an O vacancy in amorphous Ga-Zn oxide (Ga:Zn = 1:5), 150-atom sample no. 1 by HSE06 + transition-state theory with r2SCAN prefactors (remark: a learned potential made the glass; not checked against measurements) → diffusion activation energy of the defect (charge state +2, 100–400 °C) 1.48 eV, log₁₀(D₀ / cm² s⁻¹) for charge state +2, 100–400 °C -1.6
reaction V(O)H(g) + e⁻ → VO⁺(g) + H⁻(g) + e⁻ by r2SCAN-D4//ωB97X-D3(BJ) (remark: not checked against measurements) → thermochemical reaction threshold ΔE(0 K) 9.32 eV
Ru(0001) surface with a 1/4 ML p(2×2) oxygen adlayer in hcp hollow sites, surface Ru atom (bonded to H and 9 Ru; 1.2 Å below the adsorbate-free surface's top heavy atom; one of 3 alike) beside intact adsorbed AlEt3, 0.99 nm⁻² coverage by r2SCAN on r2SCAN+rVV10 geometries → Ru Bader charge (ground state) 0.03 e, QTAIM charge of Ru in the presence of the core hole, including the hole's charge -0.26 e
process MoOCl₃(g) + e⁻ → MoCl₃(g) + O⁺(g) + 2e⁻ by B2GP-PLYP-D3(BJ)//ωB97X-D3(BJ) (remark: not checked against measurements) → thermochemical reaction threshold ΔE(0 K) 19.99 eV
the reaction SiH4* + Cl* → SiH3* + HCl* on Si-terminated C54-TiSi2(111) by harmonic transition-state theory on r2SCAN+rVV10//rev-vdW-DF2 (remark: the same calculation in rev-vdW-DF2 missed its lab check on barriers; a pose with a barely broken bond is lower) → log10 k_fwd (s⁻¹ per site, unit coverages) at 200 °C 1.4, log10 k_fwd (s⁻¹ per site, unit coverages) at 300 °C 3.0, log10 k_fwd (s⁻¹ per site, unit coverages) at 400 °C 4.1
Au(C₆H₅N₃)(H₂O)⁺ (aq), linear, singlet, ligand bound by 1 ring N, protonated at ring N; ligand, in any protonation state: benzotriazole by B3LYP-D4/C-PCM with no outer waters → d(Au–N_ring) 2.009 Å, r(Au–O_water) 2.084 Å
an O vacancy near the interface of HfO2 on Si(001), 3.2 Å into the amorphous HfO2 from interface 2, the lower (001) face of Si against HfO2, at a site bonded to 3 Hf, Fermi level at the VBM of Si, against O2 molecules by r2SCAN meta-GGA (remark: one site in one model; not converged with the cell's size; a lower structure may be missing; not checked against measurements) → formation energy (q = +2) 5.95 eV
adsorbed NH₂NH on β-phase Mo₂N(001) with a mixed Mo–N termination by rev-vdW-DF2 → Bader charge on the adsorbate (net) -0.47 e, ΔWF on adsorption, 1.08 nm² per adsorbate -0.67 eV, highest-frequency harmonic mode of the adsorbate 3333 cm^-1
TiN(111), with a full layer of O in the places of the next N, and H on one O in three, reaction O-H* + MoO2Br2 → O-MoO2Br* + HBr, 0.93 nm² cell by r2SCAN+rVV10 (remark: this method missed its lab check on barriers; the path was followed in a higher electronic state) → apparent barrier (transition state vs. separated reactants) -0.22 eV
gas-phase negative ion formation via e⁻ + CF₃CH₂CF₃ → CF₃CH₂CF₂ + F⁻, parent molecule: 1,1,1,3,3,3-hexafluoropropane by PBE0-D3(BJ)//ωB97X-D3(BJ) (remark: not checked against measurements) → thermochemical reaction threshold ΔE(0 K) 1.97 eV
hexagonal LaAuSb (P6₃/mmc, no. 194), structure optimized with r2SCAN by HSE06 + Boltzmann transport with a constant mean free path (remark: not checked against measurements; without dispersion, so weakly bound layers or chains may lie too far apart; its Fermi surface is small, so slight doping could change this greatly; this method found a gap on its coarse mesh, which may be false) → three-axis-averaged transverse orbital Δρ/ρ(0) at Bℓ = 100 T nm (ℓ the mean free path) 15 %, three-axis-averaged transverse orbital Δρ/ρ(0) at Bℓ = 1000 T nm (ℓ the mean free path) 370 %, orbital magnetoresistance with field parallel to current (average of three axes, B times mean free path = 100 T nm) 4.5 %, orbital magnetoresistance with field parallel to current (average of three axes, B times mean free path = 1000 T nm) 25 %
gas-phase dissociative ionization e⁻ + TaMeCl2 → TaCl2⁺ + CH3 + 2 e⁻ by PBE0-D3(BJ)//ωB97X-D3(BJ) (remark: not checked against measurements; a ground state's spin is unsure) → thermochemical reaction threshold ΔE(0 K) 10.76 eV
bare (110) face of RuAl, surface Ru atom (bonded to 6 Al and 4 Ru, and to O of the adsorbate; level with the adsorbate-free surface's top heavy atom; one of 4 alike) beside reacted H2O2 (split into 2 × OH (on Al and Ru)), 1.00 nm⁻² coverage by PBEsol ΔSCF on r2SCAN+rVV10 geometries (remark: its lab check passed, but had no case like this; its calibration, in a metal, may not carry over; other products may be lower) → binding energy of the Ru 3d5/2 photoemission line (zero at the Fermi level, calibrated using one measured line) 278.67 eV
o-Hf₀.₂₅Zr₀.₇₅O₂ (Pca2₁, polar) with 6.25% of O sites vacant and uncompensated, 0 GPa, Zr₂₄Hf₈O₆₀ quasirandom supercell, single configuration by DFT-LDA (remark: not checked against measurements) → Hill bulk modulus, B_H 205 GPa, Hill average of the shear modulus, μ_H 103 GPa
isolated slab with 6 metal-atom layers built from bulk P42/nmc HfO₂ in the (001) orientation, 2 adsorbed H₂O per face per 25 Å² surface unit cell, indices based on a 3.6 × 3.6 × 5.2 Å unit cell by r2SCAN+rVV10 (remark: not checked against measurements; the film left that phase as it relaxed, and what it became depends on the search; sensitive to the arrangement of H) → avg. cation Bader charge, cation layer no. 1 from higher-vacuum-level surface 2.65 e, avg. cation Bader charge, cation layer no. 2 from higher-vacuum-level surface 2.65 e, avg. cation Bader charge, cation layer no. 3 from higher-vacuum-level surface 2.65 e, avg. cation Bader charge, cation layer no. 4 from higher-vacuum-level surface 2.65 e, avg. cation Bader charge, cation layer no. 5 from higher-vacuum-level surface 2.65 e, avg. cation Bader charge, cation layer no. 6 from higher-vacuum-level surface 2.64 e
the gas-phase reaction Sn(nBu)Cl3 → SnHCl3 + C4H8, C4H8: 1-butene by ωB97M-V//PBE0-D3(BJ) (remark: not checked against measurements) → enthalpy change of the reaction at 298 K 127.9 kJ mol⁻¹, reaction Gibbs energy, Δ_rG, at T = 298 K and p = 1 bar 79 kJ mol⁻¹, reaction Gibbs energy, Δ_rG, at T = 500 K and p = 1 bar 43 kJ mol⁻¹, reaction Gibbs energy, Δ_rG, at T = 700 K and p = 1 bar 7 kJ mol⁻¹
hydroxylated monoclinic ZrO2(-111), with 4.5 bridging OH per nm², tetrakis(dimethylamido)hafnium adsorbed on a full inhibitor layer of butylphosphonic acid (bound by BuPO3H2 + OH* → PC4H10O3* + H2O; 4.5 per nm²), less one molecule per cell,, 1.33 nm² cell by r2SCAN+rVV10 (remark: the reference layer relaxed to a lower form) → nearest-neighbor distance from the molecule's Hf to inhibitor H 3.08 Å, height of the precursor's Hf relative to the undisturbed layer's topmost non-H atom 1.7 Å, adsorbate net charge from Bader analysis 0.02 e
a-SiO₂ with Si-CH₃ species at an areal density of 4.1 nm⁻², etch step (*O)3Si(CH3) + HF(g) + H2O(g) → (*O)3SiF + CH4(g) + H2O(g) (HF replacing CH3, with H2O as the proton's relay), at the Si atom initially coordinated to three O at 1.61, 1.64 and 1.66 Å and one C at 1.84 Å, breaking the 1.84 Å bond, 1.45 nm² supercell by r2SCAN+rVV10 (remark: one patch of a glass that a learned potential made; one site of one small amorphous model) → vibrational zero-point correction to ΔE‡ with respect to the pre-reaction adsorption complex -0.08 eV, zero-point correction to the barrier measured from the separated reactants 0.11 eV, ZPE contribution to E_coads of both molecules before reaction 0.18 eV
gaseous PO, name: phosphorus monoxide by binary-encounter-Bethe (BEB) theory on Hartree-Fock orbitals with an ωB97M-V threshold (remark: not checked against measurements) → total ionization cross section at an incident electron energy of 70 eV 4.49 Å², total ionization cross section at an incident electron energy of 100 eV 4.40 Å², total ionization cross section at an incident electron energy of 200 eV 3.54 Å², total ionization cross section at an incident electron energy of 500 eV 2.10 Å², total ionization cross section at an incident electron energy of 1000 eV 1.28 Å²
gas-phase reaction Sr(OiPr)2 → Sr(OiPr) + OiPr by a collision-limit estimate on ωB97M-V//PBE0-D3(BJ) (remark: not checked against measurements) → log₁₀ of the upper-bound high-pressure-limit rate coefficient in s⁻¹ at 200 °C -24.7, log₁₀ of the upper-bound high-pressure-limit rate coefficient in s⁻¹ at 300 °C -17.1, log₁₀ of the upper-bound high-pressure-limit rate coefficient in s⁻¹ at 400 °C -11.8
gaseous MoO2(NEtMe)⁺, singlet, cation of: (ethylmethylamido)dioxomolybdenum by ωB97X-D3(BJ) → stockholder (Hirshfeld) charge on Mo 1.15 e, lowest O Hirshfeld atomic charge -0.27 e, maximum O partial atomic charge (Hirshfeld) -0.25 e, Hirshfeld partial charge on the ethylmethylamino group 0.38 e
Al_Hf substitution in the Ti₃AlC(001)/amorphous HfO₂/Ti₃AlC(001) sandwich, 2.9 Å from the terminating plane of the electrode at interface 1, local bonding 1 Al + 5 O, density per area 7.2×10¹³ cm⁻² by HSE06 hybrid DFT (remark: one site in one model; run without spin) → number of electrons transferred from the defect to the electrode (Bader) -0.68, charge state of the Al atom by Bader charge partitioning 2.56 e
clean Si-Co-Si trilayer-terminated CoSi₂(111), surface Si atom (bonded to 3 Co and 3 Si, and to F of the adsorbate; 0.1 Å below the adsorbate-free surface's top heavy atom) beside adsorbed atomic F, 0.91 nm⁻² coverage by RPBE ΔSCF on r2SCAN+rVV10 geometries (remark: its lab check passed, but had no case like this) → binding energy of the Si 2p3/2 photoemission line (zero at the Fermi level, calibrated using one measured line) 99.81 eV, Si 2p3/2 CLS relative to the substrate component 0.31 eV
antipolar o-HfO₂ (Pbca) with 3.12% Sr cation substitution compensated by 1.56% vacancies on the O sublattice, in-plane cell vectors of the polar phase's (001) plane scaled by -1% biaxial strain, own orientation of lowest energy, one special quasi-random Hf₃₁SrO₆₃ cell by r2SCAN+rVV10 → effective coordination number (ECN) of Sr 6.3, mean bond distance of Sr to its bonded neighbours 2.439 Å, effective coordination number (ECN) of Hf 6.7, mean bond distance of Hf to its bonded neighbours 2.124 Å, effective coordination number (ECN) of O 3.4, mean bond distance of O to its bonded neighbours 2.124 Å
gaseous Cu(OAc), name: (acetato)copper by ωB97X-D3(BJ) → stockholder (Hirshfeld) charge on Cu 0.48 e, Hirshfeld charge on the acetato ligand -0.49 e
amorphous indium gallium zinc oxide (In:Ga:Zn = 4:1:1 in atomic ratio) with interstitial oxygen, at a site where it rests at charge 0 as a peroxide ion, with O bonded to In at 2.32 Å, In at 2.35 Å, Zn at 2.49 Å, and O bonded to In at 2.24 Å, In at 2.27 Å, In at 2.62 Å by r2SCAN meta-GGA (remark: a learned potential made the glass; not checked against measurements, and a related check on crystals missed; the RPA puts such levels lower in energy; one site in one model; includes a lasting rearrangement of the glass) → (0/-2) defect level below the bottom of the conduction band 0.36 eV
a 3-atom Ti cluster on bare NiSi(010), in the setting Pnma, whose b is the shortest axis, lowest form found, including any reaction with the surface by r2SCAN+rVV10 (remark: this method missed its lab check; may include a change of the surface itself; it reacts with the surface, and a lower structure may well be missing; the thin slab distorts; the surface is metastable, as it has a lower form) → binding energy per atom relative to isolated adatoms (positive = bound) 0.36 eV, E_form per atom (vs. bulk metal) -1.00 eV, mean adsorption energy per atom relative to free atoms (positive = exothermic) 5.88 eV
GaN, nitrogen–phosphorus complex (Nᵢ–P_{N}), charge state +1 by r2SCAN meta-GGA (remark: such values missed their lab check, which had only other elements) → initial-state Ga 2p core-level binding-energy shift relative to the perfect crystal (single atom 3.3 Å from the defect center, highest value among 3 inequivalent sites at that distance) 0.47 eV, initial-state Ga 2p ΔBE referenced to the defect-free host (1 atom, distance to defect center 3.4 Å, algebraic minimum over 2 nonequivalent sites at that distance) 0.39 eV, initial-state ΔE_B(Ga 2p) w.r.t. perfect crystal (one atom at r = 3.4 Å from defect center, higher-valued of 2 site types at this r) 0.61 eV, Ga 2p E_B(defective) − E_B(pristine) in the initial-state picture for an atom 3.5 Å from the defect centre 0.57 eV, Ga 2p E_B(defective) − E_B(pristine) in the initial-state picture for an atom 5.0 Å from the defect centre 0.71 eV
gaseous Ru(C2H4)⁺, cation of: (ethylene)ruthenium by ωB97M-V//ωB97X-D3(BJ) → ground-state multiplicity 4
amorphous Ta₂O₅ surface bearing 4.7 OH groups per nm², inhibitor layer of butanethiol (bound by BuSH + OH* → C4H9S* + H2O), 1.27 nm² surface unit cell, packing density 0.8 molecules/nm² by r2SCAN+rVV10 (remark: one patch of a glass that a learned potential made; the slab has a lower form) → E_HOMO − E_vac of the slab -5.38 eV, LUMO energy of the slab relative to the vacuum level -3.01 eV
defect of charge +2 consisting of holes self-trapped as a peroxide in an amorphous oxide of indium, gallium and zinc in the atomic ratio 2:1:2, on atoms within a few Å of an O site at the top of the valence band, originally bonded to Zn at 1.97 Å, Zn at 2.01 Å, In at 2.12 Å, In at 2.15 Å, Fermi level at the conduction band minimum, against the perfect film by HISS (remark: a learned potential made the glass; not checked against measurements, and a related check on crystals missed; one site in one model) → defect formation energy, q = +2 4.49 eV
amorphous Al2O3 with 7.2 OH per nm², inhibitor layer of imidazole (bound by imidazole → imidazole*), 1.11 nm² cell by optB88-vdW//r2SCAN+rVV10 (remark: r2SCAN+rVV10 missed its lab check on layers' densities and losses; one more molecule would fit; one patch of a glass that a learned potential made; the slab has a lower form) → stepwise reaction energy per added molecule for a coverage increase from 0.9 to 1.8 molecules/nm² -1.01 eV, stepwise reaction energy per added molecule for a coverage increase from 1.8 to 2.7 molecules/nm² -0.64 eV